Computed values

PBEsol ΔSCF on r2SCAN+rVV10 geometries run on amorphous SiO₂ with a surface OH density of 4.1 nm⁻², O atom (in ClOV; bonded to V; accepting an H bond from O) of the adsorbed product of the step O-H* + O-VOCl2* → (O)2VOCl* + HCl (earlier: VOCl3 binds at O-H and loses Cl as HCl), coverage 0.69 per nm² (remark: not checked against measurements; one small patch, and a learned potential made the glass; the surface is metastable, as it has a lower form; the product may have lower forms) finished: O 1s binding energy shift relative to O bonded to V in gas-phase VOCl₃ = -0.94 eV
PBEsol ΔSCF on r2SCAN+rVV10 geometries run on bare Ir(111) slab, O atom (bonded to 3 Ir of the surface) of the adsorbed product of the step OH* → O* + H* (earlier: OH is adsorbed alone), coverage 0.98 per nm² (remark: not checked against measurements; the product may have lower forms) finished: work-function-corrected O 1s binding energy shift vs. O with 2 bonded H neighbours in H₂O vapour (Φ of the adsorbate-free surface added) = -3.77 eV
PBEsol ΔSCF on r2SCAN+rVV10 geometries run on bare Pt(111), O atom (in C5MoO5; bonded to C and Mo) of reacted Mo(CO)6 (split into C5MoO5 (on Pt) and CO (on Pt)), coverage 0.94 per nm² (remark: not checked against measurements; other products may be lower) finished: O 1s XPS chemical shift (work function of the adsorbate-free surface added) from O bound to C in gas-phase molybdenum hexacarbonyl = -2.99 eV
r2SCAN ΔSCF on r2SCAN+rVV10 geometries run on clean (101̄0)-oriented GaN surface, O atom (bonded to H and C; donating an H bond to N) of intact adsorbed acetylacetone (enol), coverage 1.01 per nm² (remark: not checked against measurements; at best metastable, as a reacted form is lower) finished: ΔEB O 1s vs. gas-phase Hacac O bonded to H and C = -2.14 eV, initial-state part of the O 1s shift (relative to O bonded to H and C in gaseous Hacac) = -0.67 eV, final-state (screening) part of the O 1s shift (relative to O bonded to H and C in gaseous Hacac) = -1.47 eV
r2SCAN ΔSCF on HSE06 geometries run on β-phase Ga₂O₃(2̄01) with an amorphous Al₂O₃ overlayer, O atom (bonded to 3 Al at 1.77 to 1.83 Å; 4.0 Å from the defect's centre; 3.0 Å into the amorphous Al2O3 from the interface) at an O vacancy (charge +2; 2.6 Å into the amorphous Al2O3 from the interface) in a stack (remark: atoms' shifts narrowly missed their lab check; one small model of the interface; the glass has partly ordered; includes a wider rearrangement of the stack; includes this model's interface dipole) finished: ΔEB(O 1s) relative to the mean line in defect-free β-Ga₂O₃ = 1.57 eV
r2SCAN ΔSCF run on amorphous multicomponent oxide with In, Ga and Zn cations in a mole ratio of 1:4:1, O atom (of a hydroxyl; neighbours Ga at 2.08 Å (which has 5 O), Ga at 2.12 Å (5 O), In at 2.28 Å (3 O); H at 0.974 Å; 0.97 Å from the defect) at interstitial H (charge -1; as a hydroxyl; nearest metals Ga at 2.4 Å, Ga at 2.5 Å, In at 2.5 Å, Ga at 3.3 Å and Ga at 3.5 Å) (remark: a learned potential made the glass; the structure isn't a minimum in HSE06; metals trap two of the electrons, and in HSE06 such forms are almost never as stable as charge +1; includes a lasting rearrangement of the glass; without the cell's charged background, about 0.2 eV higher per unit of positive charge) finished: O 1s core-level binding energy shift relative to the O average in the defect-free film = 1.33 eV
r2SCAN ΔSCF run on a-InGaO (In:Ga = 1:2), O atom (of a hydroxyl; neighbours Ga at 1.91 Å (which has 4 O), Ga at 2.27 Å (6 O), In at 2.59 Å (6 O); H at 0.994 Å; 0.99 Å from the defect) at an O vacancy holding two H (charge +2; as one H on metal and a hydroxyl; the missing O was bonded to 2 In and 1 Ga; nearest metals Ga at 1.9 Å, In at 2.3 Å, In at 2.4 Å, In at 3.4 Å and Ga at 3.5 Å) (remark: a learned potential made the glass; includes a lasting rearrangement of the glass; without the cell's charged background, about 0.2 eV higher per unit of positive charge) finished: O 1s core-level binding energy shift relative to the O average in the defect-free film = 1.10 eV
r2SCAN ΔSCF run on stack of HfO₂ (monoclinic, (010) orientation) between TiN(001) electrodes with its oxygen content raised by 7.5 atoms/nm², O atom (bonded to 2 Ti at 1.92 to 2.11 Å and 1 Hf at 2.07 Å; 2.9 Å from the defect's centre; 1.8 Å into the monoclinic HfO2(010) from the electrode's outer plane) at N on O's site (1.5 Å into the monoclinic HfO2(010) from the electrode's outer plane) in a stack (remark: atoms' shifts narrowly missed their lab check; one small model of the interface; includes a wider rearrangement of the stack) finished: ΔEB(O 1s) relative to the same atom in the defect-free system = -0.69 eV
LAK ΔSCF on r2SCAN geometries run on amorphous In-Zn oxide (In:Zn = 1:1), hydroxyl's O at an O vacancy holding two H (charge +2) (remark: a learned potential made the glass; without the cell's charged background, about 0.2 eV higher per unit of positive charge; some sites aren't minima in HSE06; some sites include a lasting rearrangement of the glass) finished: mean O 1s core-level binding-energy shift over 7 sites (relative to the O mean in the defect-free film) = 1.66 eV, lowest O 1s core-level shift among 7 sites, relative to the mean O 1s binding energy of the defect-free film = 1.47 eV, O 1s core-level shift (CLS) from the mean O 1s BE of the defect-free film, maximum across 7 sites = 2.03 eV
LAK ΔSCF on r2SCAN geometries run on amorphous multicomponent oxide with In, Ga and Zn cations in a mole ratio of 3:2:1, O atom (of those within 4 Å) whose 1s level changes most at an O vacancy holding one H (charge +1) (remark: not checked against measurements; a learned potential made the glass; without the cell's charged background, about 0.2 eV higher per unit of positive charge; some sites include a lasting rearrangement of the glass) finished: mean O 1s core-level binding-energy shift over 25 sites (relative to the O mean in the defect-free film) = 0.47 eV, lowest O 1s core-level shift among 25 sites, relative to the mean O 1s binding energy of the defect-free film = -0.83 eV, O 1s core-level shift (CLS) from the mean O 1s BE of the defect-free film, maximum across 25 sites = 1.57 eV, O 1s BE shift vs. the defect-free film's O mean (average of the 3 sites with 3 Ga as bonded neighbors) = 0.92 eV, O 1s XPS binding energy shift from the oxygen average of the defect-free film, mean of the 4 sites coordinated to 2 In and 2 Ga = 0.86 eV, O 1s XPS binding energy shift from the oxygen average of the defect-free film, mean of the 5 sites coordinated to 3 In and 1 Ga = 0.31 eV
r2SCAN ΔSCF run on InGaZnO₄ in the amorphous phase, O atom (neighbours Ga at 1.84 Å (which has 4 O), Zn at 1.93 Å (4 O), Zn at 2.04 Å (4 O); 2.97 Å from the defect) at an O vacancy holding one H (charge -1; as H on metal; the missing O was bonded to 1 Ga and 3 Zn; nearest metals Zn at 1.6 Å, Zn at 1.8 Å, Ga at 1.9 Å, Zn at 2.0 Å and In at 3.4 Å) (remark: not checked against measurements; a learned potential made the glass; metals trap two of the electrons, and in HSE06 such forms are almost never as stable as charge +1; without the cell's charged background, about 0.2 eV higher per unit of positive charge) finished: O 1s core-level binding energy shift relative to the O average in the defect-free film = -0.30 eV
HSE06 ΔSCF on r2SCAN geometries run on amorphous In-Ga-Zn oxide (In:Ga:Zn = 1:1:2), O atom (of a hydroxyl; neighbours Zn at 1.97 Å (which has 4 O), Zn at 2.00 Å (4 O), Zn at 2.38 Å (4 O); H at 0.982 Å; 0.98 Å from the defect) at interstitial H (charge +1; as a hydroxyl; nearest metals Zn at 2.3 Å, Zn at 2.4 Å, Ga at 2.8 Å, Zn at 3.1 Å and Ga at 3.2 Å) (remark: a learned potential made the glass; without the cell's charged background, about 0.2 eV higher per unit of positive charge) finished: O 1s core-level binding energy shift relative to the O average in the defect-free film = 1.08 eV
HSE06 ΔSCF on r2SCAN+rVV10 geometries run on H-capped Si(111) with H bonded 1:1 to the top-layer Si atoms, O atom (in C2H2F3O2; bonded to C, and to Si of the surface) of reacted CF3COOH (turned into C2H2F3O2 (with H from the slab, on Si)), coverage 0.87 per nm² (remark: not checked against measurements; other products may be lower) finished: O 1s binding energy shift relative to O bonded to C in gas-phase CF₃COOH = -2.67 eV
r2SCAN ΔSCF run on amorphous multicomponent oxide with In, Ga and Zn cations in a mole ratio of 2:1:1, O atom (neighbours In at 2.07 Å (which has 4 O), In at 2.16 Å (5 O), In at 2.20 Å (5 O), In at 2.30 Å (4 O); 2.46 Å from the defect) at an O vacancy holding two H (charge 0; as two H on metals; the missing O was bonded to 3 In; nearest metals In at 1.9 Å, In at 2.1 Å, In at 2.3 Å, In at 3.1 Å and Ga at 3.4 Å) (remark: not checked against measurements; a learned potential made the glass) finished: O 1s core-level binding energy shift relative to the O average in the defect-free film = -0.01 eV
HSE06 ΔSCF on r2SCAN geometries run on a-GaZnO (Ga:Zn = 5:1), O atom (of a hydroxyl; neighbours Ga at 1.88 Å (which has 5 O), Ga at 2.07 Å (5 O); H at 0.989 Å; 0.99 Å from the defect) at interstitial H (charge -1; as a hydroxyl; nearest metals Ga at 2.3 Å, Ga at 2.6 Å, Ga at 2.7 Å, Zn at 3.0 Å and Ga at 3.2 Å) (remark: a learned potential made the glass; metals trap two of the electrons; includes a lasting rearrangement of the glass; without the cell's charged background, about 0.2 eV higher per unit of positive charge) finished: O 1s core-level binding energy shift relative to the O average in the defect-free film = 0.58 eV
PBEsol ΔSCF on r2SCAN geometries run on amorphous Al₂O₃ film with W(110) top and bottom electrodes and 6.2 × 10¹⁴ cm⁻² of extra oxygen, O atom (bonded to 1 Si at 1.66 Å and 3 Al at 1.96 to 2.05 Å; bonded to the added Si; 3.2 Å into the amorphous Al2O3 from the electrode's outer plane) at Si on Al's site (3.1 Å into the amorphous Al2O3 from the electrode's outer plane) in a stack (remark: atoms' shifts narrowly missed their lab check; one small model of the interface; the stack has a lower, rebuilt form; includes a wider rearrangement of the stack) finished: ΔEB(O 1s) relative to the same atom in the defect-free system = 0.68 eV, initial-state contribution to the O 1s core-level shift relative to the same atom without the defect = 0.72 eV, O 1s chemical shift due to final-state effects, relative to the same atom in the defect-free system = -0.04 eV